Calculations on a gallium antisite on the nitrogen site in GaN (charge +1, spin 3/2, about C3v symmetry, nucleus: Ga with 4 N at 1.92 to 1.95 Å, 4.99 Å from the atom with the most spin, mean of 6 alike) with HSE06 (remark: the isotropic part lacks core polarization) yield a smallest-magnitude principal value of the ⁶⁹Ga hyperfine tensor of 8.87 MHz, a gallium-69 hyperfine parameter along the principal axis of second-strongest coupling of 9.26 MHz and a gallium-69 hyperfine parameter along the principal axis of strongest coupling of 12.7 MHz.